Calculated properties

1. atomic H adsorbed on Ru(0001) precovered with 5.9 I per nm², 1.02 nm² cell: rev-vdW-DF2 minimum bond length from adsorbed-species hydrogen to surface ruthenium 1.83 Å
2. adsorbed atomic H on Al-terminated RuAl(100) precovered with 22.3 × 10¹⁴ Ru atoms/cm², supercell area of 1.07 nm²: rev-vdW-DF2 (remark: the surface itself rearranges; the layer rearranges into a lower form than its reference; the layer is metastable) minimum bond length from adsorbed-species hydrogen to surface ruthenium 1.79 Å